## Ga6P5N (P31m)
WC results
remark: doubtful: it includes the strain energy of another functional's geometry
energy of mixing from GaP and GaN in the P3m1 structure: 62.71 meV/atom

## Ga6 N5 P1 (P31m)
WC results
remark: doubtful: it includes the strain energy of another functional's geometry
energy of mixing from GaP and GaN in the P3m1 structure: 100.5 meV/atom